DFT results

Formula; Symmetry; Case; Functional; Remark; Result
CsBF₄(001); Pnma, no. 62; 11.5-Å-thick slab; HSE06 hybrid DFT; -; IP 10.0 eV
Ba₂F₂BrI; P4mm, no. 99; neutral v_Br, cell size N_atoms = 24; r²SCAN+D3(BJ)-ATM; -; "M_tot per cell 1 Bohr magnetons; maximum atom-resolved spin moment 0.021 Bohr magnetons"
VMo₂WTe₈; P3m1, no. 156; neutral Va_Te (site 2 of 8), relative to the pure elements, supercell of 36 atoms; MACE-MPA-0 (machine-learned potential); doubtful: it includes the strain energy of another functional's geometry; defect formation energy 2.0 eV
Cs2NpBr6; Fm-3m; -; BEEF-vdW; not the ground state; maximum atom-resolved spin moment 3.216 Bohr magnetons
Al₂Ga₃PAs₄; Cm, no. 8; -; r2SCAN meta-GGA; -; hole effective mass (harmonic mean over directions) 0.230 m_e
CdCu₂GeSSe₃; Cm, no. 8; -; r²SCAN+D3(BJ); -; E_f -0.4 eV/atom
MnMgLi₂F₆; R3, no. 146; Cd_Li (site 1 of 2), on 1 of 8 sublattice sites; r²SCAN+rVV10; -; "M_tot per cell 21 Bohr magnetons; maximum atom-resolved spin moment 4.395 Bohr magnetons"
MoW₂; C2/m, no. 12; Mn_W (next to 6 Mo and 2 W), on 1 of 16 sublattice sites; DFT (PBEsol); -; substitution energy E_sub 0.6 eV